corundum (Al2O3), C_Al-N_O associate, global-minimum configuration found for each charge state | DD-r2SCAN (remark: not checked against measurements) | lowest principal elastic dipole moment at charge 0 (positive sign: defect expands the lattice): -4.8 eV | intermediate principal elastic dipole component, charge 0 (sign convention: positive = expansive): -2.2 eV | elastic dipole tensor, max. principal value (q = 0, > 0 for expansion): 10.3 eV
an isolated pair of neutral Tc and Os atoms, lowest electronic state found, relative to the separate atoms | scalar-relativistic CCSD(T) (remark: not checked against measurements) | interaction energy at a separation of 0.35 Å: 10876.6 eV | interaction energy at a separation of 0.4 Å: 7453.7 eV